Relaxed structures from a DFT study of interstitial C at the Si core of the basal 90° Shockley partial in SiC (P63mc)

They can include metastable forms and reference structures, such as a clean host or a free molecule. Learned potentials proposed many of the starting structures, and made any amorphous part.

The defect in the dipole's cell (C449Si448, charge +1, net moment 1 μB), relaxed in r2SCAN:
897
Lattice="19.5304 -20.1947 -1.4829 17.7455 20.1947 1.5496 0 0 12.3107" pbc="T T T"
C 7.012 -2.978 -0.081
Si 5.334 -2.253 -0.098
C 19.097 -17.971 -0.014
Si 20.9 -17.346 -0.021
C 20.98 -15.452 -0.001
C 15.685 -15.427 0.005
Si 17.461 -14.802 0.006
Si 22.775 -14.828 0.002
C 17.497 -12.909 0.022
C 22.813 -12.922 0.024
Si 15.735 -12.276 0.026
Si 21.041 -12.287 0.025
Si 26.388 -12.317 0.045
C 10.428 -10.416 0.034
C 15.735 -10.398 0.04
C 21.051 -10.391 0.04
C 26.398 -10.399 0.049
Si 13.962 -9.778 0.042
Si 19.272 -9.76 0.043
Si 24.619 -9.75 0.046
C 8.648 -7.949 0.009
Si 10.42 -7.354 0.043
C 31.817 -5.323 0.036
Si 6.935 -4.851 -0.029
Si 28.181 -4.59 0.033
C 33.743 -2.818 0.009
C 28.172 -2.611 0
Si 31.98 -2.162 0.004
C 13.941 -7.901 0.056
C 19.251 -7.863 0.058
C 24.616 -7.832 0.056
C 29.975 -7.832 0.051
Si 15.696 -7.259 0.062
Si 21.023 -7.231 0.06
Si 26.399 -7.183 0.055
C 10.413 -5.506 0.064
C 15.646 -5.375 0.082
C 20.97 -5.338 0.073
C 26.384 -5.258 0.061
Si 12.14 -4.818 0.085
Si 17.393 -4.728 0.083
Si 22.739 -4.694 0.072
C 12.085 -2.933 0.131
C 17.279 -2.835 0.101
C 22.625 -2.797 0.082
Si 15.482 -2.219 0.116
Si 20.794 -2.187 0.089
Si 26.225 -2.081 0.092
C 15.255 -0.334 0.142
C 20.582 -0.303 0.094
Si 18.769 0.324 0.102
Si 24.04 0.374 0.144
Si 10.321 -2.407 0.157
C 25.833 -0.224 0.219
Si 13.427 0.278 0.193
C 9.898 -0.574 0.453
C 8.31 -0.558 1.103
C 29.634 -0.213 1.283
Si 7.891 -2.39 1.444
C 2.933 -0.318 1.424
Si 4.761 0.293 1.373
C 4.937 2.184 1.436
Si 6.778 2.767 1.441
Si 18.237 -17.335 1.528
C 23.655 -15.472 1.536
C 18.322 -15.444 1.542
Si 14.827 -14.78 1.547
Si 20.107 -14.813 1.541
Si 7.767 -7.348 1.542
C 7.78 -5.493 1.524
C 4.438 -2.875 1.453
C 30.998 -2.766 1.546
Si 2.716 -2.214 1.459
Si 34.67 -2.189 1.546
Si 29.208 -2.066 1.503
C 34.867 -0.293 1.532
Si 36.681 0.333 1.527
Si 31.412 0.382 1.464
C 31.582 2.27 1.531
Si 33.358 2.881 1.539
C 6.819 4.675 1.496
Si 10.43 10.431 1.543
C 15.801 12.307 1.535
C 21.1 12.285 1.537
Si 17.585 12.93 1.532
Si 22.871 12.889 1.538
Si 12.245 12.966 1.532
C 17.646 14.823 1.514
C 22.909 14.765 1.515
Si 14.105 15.478 1.512
Si 19.437 15.452 1.507
C 19.557 17.349 1.479
Si 17.815 17.994 1.485
C 14.853 -12.898 1.562
C 20.149 -12.914 1.56
C 25.487 -12.947 1.577
Si 13.089 -12.274 1.566
Si 18.381 -12.283 1.564
Si 23.711 -12.297 1.568
C 13.086 -10.408 1.578
C 18.387 -10.395 1.579
C 23.724 -10.391 1.581
Si 11.313 -9.805 1.574
Si 16.613 -9.765 1.582
Si 21.941 -9.756 1.582
Si 27.291 -9.752 1.59
C 11.302 -7.945 1.582
C 16.589 -7.875 1.598
C 21.927 -7.852 1.596
C 27.295 -7.822 1.593
Si 13.054 -7.297 1.596
Si 18.352 -7.243 1.6
Si 23.705 -7.213 1.597
Si 29.08 -7.181 1.586
C 13.02 -5.424 1.62
C 18.297 -5.355 1.617
C 23.663 -5.313 1.608
C 29.093 -5.245 1.573
Si 9.543 -4.916 1.604
Si 14.753 -4.752 1.626
Si 20.055 -4.714 1.616
Si 25.441 -4.655 1.605
Si 30.925 -4.67 1.57
C 19.938 -2.819 1.63
C 25.342 -2.757 1.618
Si 18.126 -2.201 1.638
Si 23.476 -2.159 1.628
C 17.922 -0.316 1.647
Si 21.398 0.34 1.64
C 10.51 2.084 1.648
C 15.936 2.201 1.641
C 21.239 2.232 1.625
C 26.418 2.394 1.619
Si 12.303 2.768 1.644
Si 17.696 2.838 1.627
Si 22.972 2.884 1.623
Si 28.154 3.028 1.556
C 12.236 4.671 1.602
C 17.612 4.726 1.603
C 22.915 4.766 1.602
C 28.174 4.869 1.565
Si 8.626 5.285 1.561
Si 14.019 5.33 1.599
Si 19.374 5.367 1.598
Si 24.656 5.439 1.598
Si 29.945 5.453 1.562
C 8.635 7.217 1.554
C 13.991 7.237 1.577
C 19.337 7.259 1.58
C 24.64 7.305 1.583
C 29.952 7.319 1.574
Si 12.203 7.86 1.569
Si 17.556 7.88 1.576
Si 22.865 7.9 1.579
Si 28.178 7.923 1.58
C 12.207 9.774 1.551
C 17.55 9.771 1.557
C 22.855 9.769 1.564
Si 15.776 10.405 1.552
Si 21.087 10.399 1.557
Si 26.397 10.384 1.571
C 9.559 -3.086 1.668
C 14.653 -2.859 1.655
Si 12.869 -2.26 1.678
C 23.186 -0.281 1.651
Si 16.105 0.309 1.669
C 12.579 -0.378 1.76
Si 26.589 0.543 1.795
Si 10.706 0.185 1.892
Si 28.812 0.53 2.722
Si 7.494 0.207 2.75
C 5.621 -0.36 2.882
Si 6.936 -4.851 3.048
C 7.012 -2.978 2.996
Si 5.335 -2.253 2.979
C 32.178 -0.26 3.048
Si 2.074 0.321 2.971
C 7.685 2.105 2.97
C 2.238 2.212 2.993
Si 4.055 2.826 2.983
Si 5.929 5.331 3.036
Si 22.072 15.423 3.046
Si 16.781 15.463 3.049
C 16.895 17.363 3.028
C 19.097 -17.971 3.06
Si 20.899 -17.346 3.054
C 20.98 -15.452 3.076
C 15.68 -15.428 3.085
Si 17.458 -14.803 3.084
Si 22.775 -14.828 3.079
C 17.496 -12.91 3.1
C 22.813 -12.922 3.102
Si 15.734 -12.276 3.103
Si 21.04 -12.287 3.102
Si 26.388 -12.317 3.123
C 10.428 -10.416 3.11
C 15.735 -10.398 3.117
C 21.051 -10.392 3.118
C 26.398 -10.398 3.127
Si 13.962 -9.778 3.118
Si 19.272 -9.76 3.121
Si 24.618 -9.751 3.124
C 8.648 -7.95 3.087
C 13.942 -7.9 3.133
C 19.25 -7.864 3.136
C 24.613 -7.834 3.134
C 29.973 -7.829 3.127
Si 10.421 -7.354 3.119
Si 15.697 -7.258 3.139
Si 21.022 -7.231 3.138
Si 26.396 -7.186 3.134
C 10.413 -5.507 3.142
C 26.377 -5.265 3.139
C 31.812 -5.322 3.111
Si 28.169 -4.595 3.103
C 33.727 -2.81 3.086
C 28.145 -2.628 3.062
Si 31.955 -2.155 3.08
Si 34.007 0.348 3.065
C 34.188 2.237 3.08
C 28.997 2.363 3.068
Si 9.544 2.691 3.139
Si 30.753 2.936 3.075
C 9.527 4.625 3.118
C 14.934 4.709 3.144
C 20.271 4.74 3.141
C 25.54 4.831 3.137
C 30.804 4.808 3.095
Si 11.319 5.294 3.131
Si 16.707 5.353 3.138
Si 22.022 5.388 3.137
Si 27.299 5.457 3.118
C 11.31 7.218 3.109
C 16.67 7.251 3.118
C 21.992 7.271 3.12
C 27.294 7.319 3.118
Si 9.53 7.861 3.094
Si 14.883 7.87 3.113
Si 20.216 7.886 3.116
Si 25.518 7.916 3.119
C 9.536 9.785 3.082
C 14.882 9.77 3.094
C 20.206 9.769 3.099
C 25.512 9.774 3.11
Si 13.105 10.412 3.088
Si 18.437 10.404 3.093
Si 23.737 10.389 3.101
C 13.128 12.325 3.073
C 18.458 12.299 3.074
C 23.74 12.261 3.082
Si 14.921 12.941 3.071
Si 20.235 12.919 3.072
C 14.977 14.839 3.055
C 20.29 14.808 3.05
C 15.646 -5.375 3.16
C 20.969 -5.338 3.153
Si 12.14 -4.818 3.163
Si 17.394 -4.727 3.161
Si 22.737 -4.695 3.153
C 12.085 -2.934 3.208
C 17.281 -2.834 3.179
C 22.62 -2.799 3.169
Si 10.321 -2.407 3.235
Si 15.483 -2.219 3.194
Si 20.789 -2.186 3.172
Si 26.201 -2.091 3.155
C 15.258 -0.334 3.22
C 20.564 -0.302 3.182
C 25.745 -0.24 3.231
Si 18.761 0.324 3.186
Si 23.984 0.371 3.194
C 13.245 2.17 3.196
C 18.599 2.216 3.169
C 23.852 2.264 3.163
Si 15.017 2.817 3.177
Si 20.346 2.855 3.161
Si 25.557 2.973 3.156
Si 13.428 0.278 3.271
C 9.898 -0.574 3.53
C 8.31 -0.558 4.18
C 29.503 -0.241 4.289
Si 4.761 0.293 4.449
C 4.438 -2.875 4.53
Si 7.891 -2.39 4.521
Si 2.715 -2.214 4.536
C 2.932 -0.318 4.5
C 4.937 2.183 4.513
Si 6.778 2.767 4.519
C 18.006 19.89 4.541
Si 18.243 -17.333 4.602
C 23.655 -15.472 4.613
C 18.324 -15.443 4.619
Si 14.83 -14.775 4.627
Si 20.109 -14.812 4.618
C 14.854 -12.895 4.64
C 20.149 -12.914 4.638
Si 13.09 -12.27 4.641
Si 18.382 -12.283 4.641
Si 23.711 -12.296 4.646
Si 7.767 -7.348 4.619
C 7.78 -5.493 4.602
Si 30.923 -4.672 4.647
C 30.99 -2.765 4.624
Si 34.668 -2.189 4.618
Si 29.172 -2.11 4.57
C 34.871 -0.294 4.593
Si 36.681 0.332 4.595
Si 31.329 0.4 4.58
C 31.551 2.279 4.627
Si 33.344 2.88 4.622
Si 28.161 2.96 4.645
C 6.819 4.675 4.573
C 28.177 4.828 4.649
Si 8.626 5.285 4.639
Si 29.941 5.439 4.641
C 8.635 7.217 4.632
Si 12.203 7.861 4.646
C 12.206 9.775 4.628
C 17.55 9.771 4.635
C 22.855 9.769 4.642
Si 10.429 10.433 4.62
Si 15.776 10.405 4.63
Si 21.087 10.399 4.635
Si 26.397 10.383 4.648
C 15.801 12.308 4.611
C 21.1 12.285 4.615
Si 17.585 12.931 4.609
Si 22.872 12.889 4.616
Si 12.243 12.968 4.608
C 17.646 14.824 4.59
C 22.909 14.765 4.593
Si 14.098 15.482 4.589
Si 19.437 15.452 4.584
C 19.555 17.349 4.555
Si 17.812 17.994 4.56
C 25.487 -12.946 4.655
C 13.086 -10.406 4.653
C 18.387 -10.394 4.657
C 23.724 -10.39 4.66
Si 11.312 -9.804 4.651
Si 16.613 -9.765 4.659
Si 21.942 -9.755 4.66
Si 27.29 -9.752 4.669
C 11.302 -7.944 4.659
C 16.589 -7.875 4.676
C 21.928 -7.85 4.674
C 27.295 -7.822 4.671
Si 13.054 -7.296 4.673
Si 18.352 -7.242 4.678
Si 23.706 -7.211 4.675
Si 29.079 -7.179 4.664
C 13.02 -5.424 4.697
C 18.297 -5.354 4.696
C 23.667 -5.309 4.688
C 29.09 -5.24 4.651
Si 9.543 -4.916 4.682
Si 14.753 -4.752 4.704
Si 20.055 -4.713 4.696
Si 25.446 -4.65 4.688
C 9.559 -3.086 4.745
C 14.653 -2.859 4.732
C 19.938 -2.819 4.713
C 25.352 -2.746 4.707
Si 18.126 -2.201 4.719
Si 23.479 -2.155 4.71
C 17.922 -0.315 4.733
C 23.186 -0.278 4.736
Si 21.397 0.34 4.723
Si 26.519 0.488 4.729
C 10.51 2.084 4.726
C 15.936 2.201 4.721
C 21.238 2.232 4.703
C 26.418 2.358 4.692
Si 12.303 2.768 4.722
Si 17.697 2.838 4.707
Si 22.97 2.885 4.696
C 12.236 4.671 4.679
C 17.612 4.726 4.682
C 22.914 4.767 4.677
Si 14.019 5.33 4.677
Si 19.375 5.367 4.677
Si 24.655 5.441 4.668
C 13.991 7.238 4.654
C 19.338 7.259 4.658
C 24.639 7.306 4.658
C 29.95 7.31 4.653
Si 17.556 7.879 4.654
Si 22.865 7.9 4.656
Si 28.179 7.923 4.654
Si 12.869 -2.26 4.756
C 12.579 -0.378 4.837
Si 16.106 0.309 4.751
C 28.259 0.033 5.02
Si 10.706 0.185 4.969
Si 7.493 0.207 5.828
C 5.62 -0.359 5.959
Si 2.074 0.321 6.047
C 7.685 2.105 6.048
C 19.102 -17.971 6.137
Si 20.903 -17.345 6.131
Si 6.936 -4.851 6.126
C 7.012 -2.978 6.074
Si 5.335 -2.253 6.056
C 32.221 -0.268 6.097
Si 34.035 0.347 6.124
C 2.239 2.212 6.069
Si 4.056 2.826 6.06
Si 5.929 5.331 6.114
C 13.128 12.324 6.148
Si 14.921 12.941 6.146
Si 20.235 12.919 6.149
C 14.976 14.84 6.129
C 20.29 14.808 6.127
Si 22.072 15.423 6.123
Si 16.78 15.463 6.125
C 16.894 17.363 6.103
C 20.982 -15.451 6.153
C 15.687 -15.425 6.163
Si 17.464 -14.8 6.162
Si 22.776 -14.827 6.156
C 17.497 -12.908 6.178
C 22.813 -12.922 6.18
Si 15.735 -12.275 6.181
Si 21.041 -12.286 6.18
Si 26.388 -12.317 6.201
C 10.427 -10.412 6.187
C 15.735 -10.397 6.195
C 21.052 -10.39 6.196
C 26.398 -10.398 6.204
Si 13.962 -9.777 6.196
Si 19.272 -9.76 6.198
Si 24.619 -9.75 6.201
C 8.648 -7.948 6.164
C 13.941 -7.9 6.21
C 19.251 -7.863 6.214
C 24.617 -7.83 6.212
C 29.974 -7.831 6.204
Si 10.42 -7.354 6.197
Si 15.697 -7.258 6.217
Si 21.023 -7.23 6.216
Si 26.4 -7.182 6.213
C 10.413 -5.506 6.219
C 15.646 -5.375 6.238
C 20.972 -5.337 6.231
C 26.387 -5.256 6.221
C 31.816 -5.325 6.186
Si 12.14 -4.818 6.24
Si 17.393 -4.727 6.239
Si 22.741 -4.691 6.233
Si 28.186 -4.593 6.198
C 33.735 -2.814 6.162
C 28.189 -2.612 6.18
Si 31.967 -2.162 6.151
Si 26.231 -2.07 6.24
C 18.603 2.216 6.249
C 34.197 2.237 6.153
C 23.851 2.269 6.236
C 28.99 2.434 6.246
Si 9.544 2.691 6.217
Si 20.351 2.854 6.241
Si 30.761 2.949 6.184
Si 25.549 2.987 6.22
C 9.527 4.625 6.196
C 14.934 4.709 6.222
C 20.273 4.739 6.22
C 25.539 4.841 6.204
C 30.806 4.816 6.184
Si 11.319 5.294 6.209
Si 16.707 5.353 6.216
Si 22.025 5.387 6.215
Si 27.295 5.468 6.183
C 11.309 7.218 6.187
C 16.67 7.251 6.195
C 21.994 7.271 6.198
C 27.294 7.326 6.189
Si 9.53 7.862 6.171
Si 14.883 7.87 6.19
Si 20.217 7.886 6.194
Si 25.517 7.918 6.194
C 9.536 9.785 6.159
C 14.882 9.77 6.171
C 20.206 9.769 6.176
C 25.511 9.776 6.187
Si 13.105 10.411 6.164
Si 18.437 10.404 6.17
Si 23.736 10.389 6.178
C 18.458 12.299 6.151
C 23.739 12.261 6.16
C 12.085 -2.933 6.285
C 17.279 -2.835 6.258
C 22.628 -2.794 6.254
Si 10.321 -2.407 6.312
Si 15.482 -2.219 6.272
Si 20.795 -2.186 6.254
C 15.256 -0.334 6.299
C 20.581 -0.301 6.272
C 25.799 -0.203 6.293
Si 13.427 0.278 6.349
Si 18.769 0.324 6.27
Si 24.015 0.381 6.268
C 13.245 2.17 6.274
Si 15.017 2.817 6.255
C 9.898 -0.574 6.608
Si 28.65 0.672 6.641
C 8.31 -0.558 7.258
Si 4.76 0.293 7.526
C 4.438 -2.875 7.607
Si 7.891 -2.39 7.599
Si 2.715 -2.214 7.613
C 2.931 -0.318 7.576
C 4.937 2.184 7.59
Si 6.778 2.767 7.596
C 19.555 17.349 7.631
Si 17.813 17.994 7.636
C 18.006 19.89 7.613
Si 18.254 -17.331 7.682
C 23.656 -15.471 7.691
C 18.329 -15.441 7.697
Si 14.833 -14.776 7.704
Si 20.112 -14.811 7.696
C 14.853 -12.896 7.718
C 20.15 -12.912 7.716
C 25.487 -12.946 7.732
Si 13.09 -12.265 7.722
Si 18.383 -12.282 7.719
Si 23.712 -12.296 7.724
C 13.087 -10.403 7.732
C 18.388 -10.394 7.734
C 23.725 -10.389 7.737
Si 11.312 -9.802 7.729
Si 16.613 -9.764 7.737
Si 21.943 -9.754 7.738
Si 27.291 -9.752 7.746
C 11.302 -7.943 7.737
C 27.298 -7.822 7.749
Si 7.766 -7.347 7.697
Si 29.084 -7.184 7.743
C 7.78 -5.492 7.679
C 29.103 -5.25 7.734
Si 30.938 -4.68 7.726
C 31.023 -2.779 7.707
Si 34.676 -2.19 7.695
Si 29.243 -2.099 7.702
C 34.882 -0.294 7.668
C 29.765 -0.247 7.706
Si 36.689 0.332 7.671
Si 31.507 0.379 7.667
C 31.595 2.269 7.706
Si 33.373 2.886 7.7
Si 28.126 3.091 7.748
C 6.819 4.676 7.651
C 28.167 4.91 7.742
Si 8.626 5.285 7.716
Si 24.659 5.441 7.749
Si 29.944 5.466 7.721
C 8.635 7.218 7.71
C 13.991 7.238 7.732
C 19.338 7.259 7.735
C 24.642 7.307 7.736
C 29.953 7.327 7.732
Si 12.203 7.861 7.724
Si 17.557 7.88 7.731
Si 22.866 7.9 7.734
Si 28.176 7.928 7.732
C 12.206 9.775 7.706
C 17.55 9.771 7.712
C 22.855 9.77 7.719
Si 10.43 10.432 7.697
Si 15.776 10.405 7.707
Si 21.087 10.399 7.712
Si 26.395 10.386 7.726
C 15.8 12.308 7.688
C 21.1 12.285 7.692
Si 17.585 12.93 7.686
Si 22.871 12.89 7.693
Si 12.244 12.965 7.684
C 17.646 14.824 7.666
C 22.909 14.765 7.67
Si 14.102 15.479 7.665
Si 19.437 15.452 7.661
C 16.589 -7.875 7.753
C 21.931 -7.848 7.752
Si 13.054 -7.296 7.751
Si 18.352 -7.242 7.756
Si 23.71 -7.209 7.753
C 13.02 -5.424 7.775
C 18.297 -5.355 7.773
C 23.673 -5.305 7.766
Si 9.543 -4.916 7.759
Si 14.753 -4.752 7.781
Si 20.055 -4.714 7.773
Si 25.454 -4.642 7.766
C 9.558 -3.086 7.823
C 14.652 -2.86 7.81
C 19.937 -2.82 7.79
C 25.374 -2.73 7.789
Si 12.868 -2.26 7.834
Si 18.126 -2.202 7.797
Si 23.501 -2.154 7.793
C 17.922 -0.317 7.81
C 23.256 -0.27 7.831
Si 16.105 0.309 7.828
Si 21.429 0.344 7.811
Si 26.592 0.618 7.789
C 10.509 2.084 7.803
C 15.937 2.201 7.798
C 21.249 2.232 7.784
C 26.391 2.456 7.781
Si 12.303 2.768 7.8
Si 17.698 2.838 7.785
Si 22.981 2.886 7.777
C 12.236 4.671 7.757
C 17.613 4.726 7.759
C 22.919 4.766 7.757
Si 14.019 5.33 7.755
Si 19.376 5.367 7.755
C 12.577 -0.378 7.915
Si 10.705 0.185 8.047
Si 7.492 0.207 8.906
C 5.619 -0.359 9.037
Si 5.334 -2.253 9.134
Si 2.076 0.321 9.125
C 7.684 2.105 9.126
C 2.24 2.213 9.148
Si 4.056 2.826 9.138
C 19.107 -17.97 9.218
Si 20.905 -17.345 9.211
C 20.983 -15.451 9.232
C 15.688 -15.425 9.239
Si 17.465 -14.8 9.239
Si 22.777 -14.827 9.234
C 8.648 -7.948 9.242
Si 6.935 -4.85 9.204
C 7.012 -2.978 9.151
C 33.752 -2.821 9.244
C 28.201 -2.624 9.247
Si 31.994 -2.165 9.239
C 32.297 -0.273 9.207
Si 34.077 0.345 9.221
Si 29.05 0.564 9.155
C 34.215 2.238 9.234
Si 30.779 2.949 9.243
Si 5.93 5.331 9.191
Si 9.53 7.861 9.249
C 9.537 9.785 9.237
C 14.882 9.77 9.249
Si 13.105 10.411 9.242
Si 18.437 10.404 9.248
C 13.128 12.324 9.226
C 18.458 12.299 9.228
C 23.738 12.263 9.237
Si 14.922 12.939 9.224
Si 20.234 12.92 9.227
C 14.979 14.837 9.206
C 20.29 14.808 9.205
Si 22.071 15.424 9.2
Si 16.782 15.462 9.202
C 16.899 17.361 9.18
C 17.498 -12.908 9.255
C 22.814 -12.921 9.257
Si 15.736 -12.275 9.259
Si 21.042 -12.286 9.258
Si 26.388 -12.317 9.278
C 10.428 -10.409 9.267
C 15.735 -10.397 9.273
C 21.052 -10.39 9.273
C 26.399 -10.398 9.282
Si 13.963 -9.776 9.275
Si 19.272 -9.759 9.276
Si 24.619 -9.749 9.279
C 13.941 -7.899 9.289
C 19.252 -7.863 9.292
C 24.618 -7.83 9.289
C 29.976 -7.832 9.284
Si 10.42 -7.354 9.275
Si 15.696 -7.258 9.295
Si 21.024 -7.23 9.293
Si 26.401 -7.183 9.29
C 10.413 -5.506 9.297
C 15.645 -5.375 9.315
C 20.972 -5.337 9.308
C 26.392 -5.257 9.296
C 31.821 -5.326 9.269
Si 12.14 -4.818 9.318
Si 17.393 -4.728 9.316
Si 22.741 -4.692 9.308
Si 28.192 -4.598 9.271
C 17.278 -2.836 9.334
C 22.629 -2.796 9.324
Si 15.481 -2.219 9.35
Si 20.796 -2.188 9.327
Si 26.283 -2.078 9.318
C 20.587 -0.303 9.341
Si 18.772 0.324 9.343
C 18.605 2.216 9.325
C 23.866 2.273 9.325
C 28.976 2.386 9.256
Si 9.544 2.691 9.295
Si 15.017 2.817 9.332
Si 20.353 2.855 9.318
Si 25.551 3.002 9.328
C 9.527 4.625 9.273
C 14.934 4.709 9.299
C 20.274 4.74 9.297
C 30.801 4.813 9.254
C 25.538 4.855 9.299
Si 11.319 5.294 9.287
Si 16.707 5.353 9.294
Si 22.026 5.388 9.293
Si 27.286 5.499 9.28
C 11.31 7.218 9.264
C 16.67 7.251 9.273
C 21.994 7.271 9.276
C 27.289 7.347 9.275
Si 14.883 7.87 9.268
Si 20.217 7.886 9.271
Si 25.513 7.925 9.275
C 20.206 9.769 9.254
C 25.508 9.781 9.266
Si 23.734 10.392 9.256
C 12.085 -2.934 9.363
Si 10.321 -2.407 9.39
C 15.255 -0.334 9.376
C 26.038 -0.18 9.412
Si 13.427 0.278 9.426
Si 24.106 0.399 9.364
C 13.244 2.17 9.351
C 9.897 -0.574 9.686
C 8.31 -0.558 10.336
Si 4.76 0.293 10.605
C 4.438 -2.874 10.686
Si 7.891 -2.39 10.677
Si 2.715 -2.214 10.692
C 2.93 -0.318 10.656
C 29.668 -0.216 10.653
Si 31.474 0.385 10.725
C 4.937 2.184 10.669
Si 6.777 2.767 10.674
C 6.819 4.676 10.729
C 17.646 14.823 10.745
C 22.909 14.766 10.748
Si 14.109 15.475 10.745
Si 19.437 15.452 10.739
C 19.557 17.349 10.71
Si 17.815 17.994 10.714
C 18.009 19.891 10.693
Si 18.248 -17.332 10.759
C 23.655 -15.471 10.769
C 18.326 -15.441 10.774
Si 14.833 -14.774 10.781
Si 20.11 -14.812 10.774
C 14.855 -12.894 10.795
C 20.15 -12.913 10.793
C 25.487 -12.946 10.81
Si 13.091 -12.268 10.799
Si 18.382 -12.282 10.797
Si 23.712 -12.296 10.801
C 13.087 -10.405 10.81
C 18.388 -10.394 10.812
C 23.725 -10.39 10.814
Si 11.313 -9.803 10.809
Si 16.613 -9.765 10.815
Si 21.943 -9.755 10.815
Si 27.291 -9.752 10.824
C 11.302 -7.943 10.815
C 16.588 -7.876 10.831
C 21.93 -7.849 10.829
C 27.298 -7.822 10.827
Si 7.767 -7.347 10.775
Si 13.054 -7.296 10.83
Si 18.352 -7.243 10.833
Si 23.709 -7.209 10.83
Si 29.084 -7.183 10.822
C 7.78 -5.492 10.757
C 23.672 -5.306 10.841
C 29.101 -5.246 10.812
Si 9.543 -4.916 10.837
Si 20.054 -4.714 10.85
Si 30.935 -4.674 10.804
Si 25.452 -4.643 10.837
C 31.015 -2.769 10.783
C 25.372 -2.731 10.848
Si 34.683 -2.191 10.779
Si 29.227 -2.084 10.764
C 34.904 -0.296 10.761
Si 36.699 0.332 10.757
C 31.589 2.273 10.771
Si 33.371 2.885 10.774
Si 28.148 3.043 10.817
C 12.236 4.671 10.835
C 17.613 4.726 10.836
C 22.917 4.766 10.836
C 28.172 4.881 10.799
Si 8.626 5.285 10.794
Si 14.019 5.33 10.832
Si 19.375 5.367 10.832
Si 24.653 5.448 10.834
Si 29.944 5.46 10.8
C 8.635 7.217 10.787
C 13.991 7.238 10.81
C 19.338 7.259 10.813
C 24.638 7.312 10.817
C 29.951 7.324 10.807
Si 12.204 7.86 10.802
Si 17.557 7.88 10.809
Si 22.863 7.902 10.813
Si 28.177 7.934 10.813
C 12.207 9.774 10.784
C 17.55 9.771 10.79
C 22.854 9.772 10.797
Si 10.431 10.431 10.776
Si 15.776 10.405 10.785
Si 21.086 10.4 10.79
Si 26.395 10.387 10.804
C 15.801 12.307 10.766
C 21.099 12.286 10.77
Si 17.585 12.93 10.764
Si 22.871 12.89 10.771
Si 12.246 12.964 10.765
C 13.02 -5.424 10.853
C 18.296 -5.355 10.85
Si 14.753 -4.752 10.859
C 9.558 -3.086 10.901
C 14.652 -2.86 10.887
C 19.936 -2.821 10.863
Si 12.868 -2.26 10.911
Si 18.125 -2.202 10.872
Si 23.501 -2.157 10.859
C 17.921 -0.317 10.882
C 23.268 -0.274 10.881
Si 16.105 0.309 10.903
Si 21.434 0.343 10.871
C 10.509 2.084 10.881
C 15.937 2.201 10.874
C 21.248 2.232 10.859
C 26.42 2.408 10.866
Si 12.303 2.768 10.877
Si 17.698 2.838 10.861
Si 22.979 2.884 10.862
C 12.577 -0.378 10.993
Si 10.705 0.185 11.124
Si 26.657 0.571 11.081
Si 7.493 0.207 11.983
C 5.62 -0.359 12.115
Si 28.834 0.565 12.091
Si 2.076 0.321 12.208
C 7.684 2.105 12.203
C 2.24 2.213 12.228
Si 4.056 2.826 12.217
C 32.263 -0.272 12.267
Si 34.056 0.347 12.291
C 34.207 2.237 12.309
C 29.009 2.407 12.313
Si 30.769 2.951 12.316
C 30.811 4.819 12.329
Si 5.929 5.331 12.269
Si 27.292 5.477 12.349
C 11.31 7.218 12.342
C 27.292 7.333 12.349
Si 9.53 7.861 12.327
Si 14.884 7.87 12.346
Si 20.216 7.886 12.349
C 9.537 9.785 12.315
C 14.882 9.77 12.327
C 20.206 9.769 12.332
C 25.51 9.778 12.344
Si 13.106 10.411 12.321
Si 18.437 10.404 12.326
Si 23.736 10.391 12.334
C 13.129 12.323 12.306
C 18.457 12.3 12.307
C 23.739 12.262 12.315
Si 14.923 12.939 12.303
Si 20.234 12.92 12.305
C 14.981 14.836 12.287
C 20.29 14.808 12.283
Si 22.071 15.424 12.279
Si 16.784 15.461 12.282
C 16.903 17.359 12.261
C 13.244 2.17 12.428
C 18.602 2.215 12.401
C 23.858 2.264 12.403
Si 9.544 2.691 12.372
Si 15.017 2.817 12.409
Si 20.35 2.854 12.394
Si 25.553 2.986 12.4
C 9.527 4.625 12.351
C 14.934 4.709 12.376
C 20.272 4.739 12.374
C 25.538 4.842 12.371
Si 11.319 5.294 12.364
Si 16.707 5.353 12.371
Si 22.023 5.388 12.371
C 16.67 7.251 12.35
C 21.993 7.272 12.354
Si 25.515 7.921 12.353
C 18.008 19.891 13.78
